Calculated properties

Calculations on the (111) surface of MgNiIn (Fddd) (no spin) with r²SCAN yield a γ<sub>surf</sub> of 1.1 J/m^2.
With r2SCAN+rVV10, against HSE06's band edges, we obtain for Ag at an interstitial site (Ag<sub>i</sub>) in Mg<sub>2</sub>CdSeS<sub>2</sub> (Cmc2<sub>1</sub>) a donor CTL below the CB minimum of 0.47 eV and a depth of the defect's deepest level from the nearer band edge of 0.47 eV.
Calculations on the (011) face of intermetallic CaYMg<sub>6</sub> (Amm2) with r²SCAN yield a r²SCAN adsorption energy E<sub>ads</sub> of molecularly adsorbed H<sub>2</sub> of -0.19 eV.
Calculations on low cristobalite (silica) with HSE06 yield a computed band gap E<sub>g</sub> of 7.4 eV. In experiments on SiO2 (phase not stated), the band gap is 9.0 eV (indirect).
Calculations on the (102) face of calcium yttrium platinum silicide (CaYPt<sub>4</sub>Si<sub>4</sub>) (P4mm) with r²SCAN yield a γ<sub>surf</sub> of 1.3 J/m^2.
Calculations on interstitial B in AgSn2Sb3 (Cc) with r2SCAN+rVV10 yield an effective volume of one added boron atom of -12.4 Å^3 and a Δμ<sub>tot</sub> of the cell upon incorporation of a single B atom of 0.00 μ_B.
Calculations on the (10-10) surface of RbMo3Se3 (P63/m) with r²SCAN yield a vacuum work function of 2.9 eV.
With r²SCAN, we obtain for calcium titanium nitride (CaTi<sub>3</sub>N<sub>4</sub>) (I4/mmm) a V/N of 10 Å³ per atom.
With r2SCAN+rVV10, we obtain for K3AuGe4 (Pmmn) a density ρ of 4.24 g cm⁻³, an E<sub>hull</sub> (compound itself excluded from the hull) of -47 meV atom⁻¹ and a cohesion energy of 3.15 eV/atom.
With r2SCAN+rVV10, we obtain for AgCuInGaTe<sub>4</sub> (I-4) a V/N of 30 Å³ per atom.
Calculations on titanium manganese germanide (TiMn<sub>6</sub>Ge<sub>6</sub>) (P6/mmm) with r²SCAN yield a density ρ of 7.47 g cm⁻³, an E<sub>hull</sub> (compound itself excluded from the hull) of 31 meV atom⁻¹, a cohesion energy of 3.86 eV/atom and a DOS(E<sub>F</sub>) of 0.30 per eV per atom.
With r²SCAN, we obtain for intermetallic SrLa<sub>8</sub>Ir<sub>5</sub> (C2/m) a V/N of 34 Å³ per atom.
Calculations on KNiIO6 (P312) with r2SCAN+U yield a bulk modulus B<sub>0</sub> of 63 GPa.
Calculations on the (20-1) face of tantalum niobium telluride (Ta<sub>2</sub>NbTe<sub>6</sub>) (Cm) with r2SCAN+D4 yield a γ<sub>surf</sub> of 0.2 J/m^2.
Calculations on thallium scandium sulfide (TlScS<sub>2</sub>) (P6<sub>3</sub>/mmc) with r2SCAN+rVV10 yield a density ρ of 5.70 g cm⁻³, an E<sub>hull</sub> (compound itself excluded from the hull) of -31 meV atom⁻¹ and a cohesion energy of 4.77 eV/atom.
With r²SCAN, we obtain for hafnium rhodium germanide (HfRh<sub>3</sub>Ge<sub>2</sub>) (P6<sub>3</sub>/mmc) a ΔH<sub>f</sub> of -0.8 eV/atom.
Calculations on copper germanide (Cu<sub>8</sub>Ge) (I4/mmm) with GGA-PBEsol yield a shear modulus G of 50 GPa and an elastic modulus (E) of 135 GPa.
With r²SCAN, we obtain for intermetallic NbSn (P2<sub>1</sub>3) a V/N of 20 Å³ per atom.
With r2SCAN+U, we obtain for nickel phosphate (Cmce) a bulk modulus B<sub>0</sub> of 168 GPa.
With r²SCAN, we obtain for tin niobium vanadium oxide (SnNb<sub>16</sub>V<sub>15</sub>O<sub>80</sub>) (Cm) a V/N of 17 Å³ per atom.
With r²SCAN, we obtain for calcium gold germanide (CaAu<sub>6</sub>Ge<sub>2</sub>) (P6/mmm) a V/N of 22 Å³ per atom.
Calculations on Mg<sub>32</sub>BC<sub>15</sub> (Im-3m) with r2SCANh yield a V/N of 13 Å³ per atom.
Calculations on lithium copper antimonide (Li<sub>2</sub>CuSb) (F-43m) with r2SCAN+rVV10 yield a bulk modulus B<sub>0</sub> of 59 GPa.
Calculations on bismuth nickel oxide (BiNiO<sub>4</sub>) (I4<sub>1</sub>md) with r2SCAN+U yield a ΔH<sub>f</sub> of -0.9 eV/atom.